Task: estimate the HSE06 result for Pb2BiInS5 (Cmc21).
Answer: formation energy -0.51 eV atom⁻¹

Q: What does r²SCAN give for V5Ta (P-62m)?
A: The density of states within about 0.2 eV of the Fermi energy is 1.548 states/eV per atom.

Task: estimate the PBEsol result for YInAl2N4 (C2/m).
Answer: static dielectric constant ε_0 31.0

Task: estimate the PBEsol result for LaLuO3 (lanthanum lutetium oxide) (P3m1) (biaxially strained by +1.6% in the (11-20) plane, cell otherwise fixed) (remark: doubtful).
Answer: directional harmonic mean hole mass ⟨1/m_h*⟩⁻¹ 1.159 mₑ

Task: estimate the rev-vdW-DF2 result for W2Ta3Ni (P4/mmm) (+4.5% [001]/[100] shear strain).
Answer: density of states within about 0.2 eV of the Fermi energy 0.948 states/eV per atom

Q: What does PBEsol give for SrCaO2 (P-3m1)?
A: The cell volume per atom is 15.0 Å³ per atom.

Task: estimate the PBEsol result for MnCoSn2 (P6/mmm) (magnetic moments in a 120° arrangement).
Answer: mean nearest-neighbor separation 2.599 Å

Task: estimate the PBEsol result for Fe6AlGaB (P-6) (no spin).
Answer: unit-cell parameter a 6.412 Å, unit cell dimension c 2.604 Å, volumetric mass density 7.926 g/cm3 and mean nearest-neighbor separation 2.224 Å

Q: What does revTPSS give for PbSnSe2 (P4/mmm)?
A: The cell volume per atom is 28.2 Å³ per atom.

Task: estimate the PBEsol result for SrCo2Ga5 (Immm).
Answer: density of states within about 0.2 eV of the Fermi energy 0.585 states/eV per atom, G_VRH 42.33 GPa, VRH Young's modulus 106.9 GPa, ν_VRH 0.262, polycrystalline longitudinal sound velocity 4.390 km s⁻¹ and transverse elastic wave velocity in the polycrystal 2.491 km s⁻¹

Task: estimate the HSE06 result for RbTlSc2Te4 (P-6m2).
Answer: calculated lowest direct bandgap 1.965 eV, G_VRH 19.49 GPa, VRH Young's modulus 48.91 GPa, stiffness matrix element C11 58.04 GPa, stiffness matrix element C12 20.53 GPa and stiffness matrix element C13 20.20 GPa

Task: estimate the TM result for La2MnZnAs2Se2 (P-4m2) (remark: not the ground state).
Answer: magnetic moment 0.00 μB per atom